Computed values

Compound; Symmetry; System; Functional; K0 [GPa]
tetragonal NbRu2Fe; No. 123; -; DFT (r2SCAN); 233
orthorhombic Hf2ZrVN4; No. 47; on the lattice of Hf2ZrTiN4; hybrid DFT (HSE06); 273
tetragonal Mg3La4Ag; No. 123; -; PET-MAD-S 1.6 (machine-learned potential); 35
tetragonal Zr4NbN4; No. 87; -; PET-OMAD-S (machine-learned potential); 210
rhombohedral ordered Hg0.75Zn0.25S0.25Te0.75; No. 160; -; DFT (PBEsol); 45
orthorhombic NaK3ZrSe2S2; No. 35; -; DFT (PBEsol); 8
cubic Li3BiO4; No. 217; -; hybrid DFT (HSE06); 91
Cu2InGaSe2Te2; C2; -; DFT (PBEsol); 60
rhombohedral Al5N2As3; No. 160; -; PET-OMat-S (machine-learned potential); 86
FeZn2; Pnma; -; MACE-MPA-0 (machine-learned potential); 111
tetragonal CoAu2Pd; No. 123; -; EAM (force field); 182
hexagonal SrPdAs; No. 187; on the lattice of BaPdAs; DFT (r2SCAN); 47
vacancy-ordered double perovskite rubidium hexachlorostannate(IV); No. 225; -; DFT (PBEsol); 14
monoclinic TaTiNbMo3; No. 11; -; PET-MAD-S 1.6 (machine-learned potential); 153
rhombohedral SrHfSb2; No. 166; -; MACE-MPA-0 (machine-learned potential); 52
rhombohedral TiNBr (titanium nitride bromide); No. 166; on the lattice of ZrNBr; MACE-MPA-0+D3(BJ) (machine-learned potential); 19